First-principles data

At the rev-vdW-DF2 level, the band of the O-H stretch of hydrogen-bonded OH bonded to Si (one mode per cell) at the reacting site before the step O-HfCl(OH)2* + H2O → O-Hf(OH)3* + HCl (earlier: HfCl4 binds at O-H and loses Cl as HCl, then H2O replaces the grafted group's Cl with OH, releasing HCl (twice)) on Q³ α-cristobalite SiO$_2$(101) surface (4.9 SiOH nm⁻²) (1.6 nm² surface cell) shows a mean length of the bonds involved in the stretch of 0.993 Å. According to LDA on r2SCAN+rVV10 geometries, a slab model of the antipolar orthorhombic Pbca HfO$_2$ (211) surface (free-standing, 5 cation layers) (planes indexed using lattice constants 10.0, 5.2, 5.0 Å, surface oxygen replaced by NH, 4 on each face of the 89 Å² cell) (remark: not checked against measurements) has a specific surface energy (mean of both faces, relative to the crystal and free NH3 and H2O at 0 K) of 2.23 J m⁻², an energy above the monoclinic bulk (space group P21/c), with NH$_3$ and H$_2$O referenced to the free molecules at 0 K of 650.5 meV per cation, a ΔE$_{bulk}$ of the parent phase relative to the m-phase (P21/c) of 28.9 meV per cation and a formation energy per NH replacing one O of the pristine slab, using NH$_3$ and producing H$_2$O (negative if favorable) of 0.947 eV.